Computed values

## trigonal Li6Sr2Mg [P-3m1, #164]
r2SCAN meta-GGA results
magnetic moment per atom: 0.00 μB per atom

## orthorhombic GaAl2P3 [Imm2, #44]
r2SCAN meta-GGA results
magnetic moment per atom: 0.00 μB per atom

## Cd2ZnTe2Se [P3m1]
r2SCAN+rVV10 results
magnetic moment per atom: 0.00 μB per atom

## orthorhombic RuBe4 [Cmcm, #63]
GGA-PBEsol results
magnetic moment per atom: 0.00 μB per atom

## tetragonal LaMg6Sn2 [P4/mmm, #123]
r2SCAN meta-GGA results
magnetic moment per atom: 0.00 μB per atom

## orthorhombic Tm6Ni2Si [Immm, #71]
r2SCAN meta-GGA results
remark: 4f moments left out; the magnetic order is undecided
magnetic moment per atom: 0.02 μB per atom

## orthorhombic DyAlGe [Cmcm, #63]
r2SCAN meta-GGA results
remark: 4f moments left out
magnetic moment per atom: 0.00 μB per atom

## orthorhombic SrZr2O5 [Pnma, #62]
r2SCANh results
magnetic moment per atom: 0.00 μB per atom

## monoclinic Ni7Ir3 [C2/m, #12]
r2SCAN meta-GGA results
magnetic moment per atom: 0.81 μB per atom

## monoclinic SrSnGeO5 [C2/c, #15]
r2SCANh results
magnetic moment per atom: 0.00 μB per atom

## cubic SrPtAs [P2_13, #198]
r2SCAN+rVV10 results
magnetic moment per atom: 0.00 μB per atom

## CaAuBi [F-43m]
r2SCAN meta-GGA results
magnetic moment per atom: 0.00 μB per atom

## monoclinic Au2S3 [C2, #5]
r2SCAN+rVV10 results
magnetic moment per atom: 0.00 μB per atom

## MgPd2Sb [Fm-3m]
GGA-PBEsol results
magnetic moment per atom: 0.00 μB per atom

## monoclinic Hf3SiO8 [C2, #5]
HSE06 hybrid DFT results
magnetic moment per atom: 0.00 μB per atom

## monoclinic Pr2AgAu [P2_1/m, #11]
r2SCAN meta-GGA results
remark: 4f moments left out
magnetic moment per atom: 0.00 μB per atom

## orthorhombic Ba2Si [Pnma, #62]
HSE06 hybrid DFT results
magnetic moment per atom: 0.00 μB per atom

## monoclinic BaLaMgRuO6 [Cm, #8]
r2SCAN meta-GGA results
magnetic moment per atom: 0.00 μB per atom

## Zr9Co7In14 [Fm-3m]
r2SCAN meta-GGA results
magnetic moment per atom: 0.09 μB per atom

## orthorhombic ZnBeO2 [Pna2_1, #33]
HSEsol results
magnetic moment per atom: 0.00 μB per atom

## monoclinic Sr3Ge2Sb4 [P2_1/c, #14]
r2SCAN+rVV10 results
magnetic moment per atom: 0.00 μB per atom

## orthorhombic La3RuAg [Cmcm, #63]
r2SCAN+rVV10 results
magnetic moment per atom: 0.00 μB per atom

## SbSiTe3 [R-3]
r2SCAN meta-GGA results
magnetic moment per atom: 0.00 μB per atom

## trigonal NdPa2O6 [P-3m1, #164]
HSE06 hybrid DFT results
remark: 4f moments left out; the magnetic order is undecided
magnetic moment per atom: 0.11 μB per atom

## YRh3B2 [P6/mmm]
r2SCAN meta-GGA results
magnetic moment per atom: 0.00 μB per atom

## orthorhombic Y3Ni2Cu9 [Immm, #71]
r2SCAN meta-GGA results
magnetic moment per atom: 0.00 μB per atom

## orthorhombic Ba3Pd6Pb5 [Immm, #71]
GGA-PBEsol results
magnetic moment per atom: 0.00 μB per atom

## Pt6Cd2B [Fm-3m]
r2SCAN meta-GGA results
magnetic moment per atom: 0.00 μB per atom

## Cu2GaBS4 [I-4]
r2SCANh results
magnetic moment per atom: 0.00 μB per atom

## orthorhombic BaCo(PO4)F [P2_12_12_1, #19]
r2SCAN+U results
magnetic moment per atom: 0.00 μB per atom

## tetragonal perovskite KCrF3
r2SCAN+U results
magnetic moment per atom: 0.00 μB per atom

## Nd2Mg [Cmcm]
r2SCAN+rVV10 results
remark: 4f moments left out
magnetic moment per atom: 0.05 μB per atom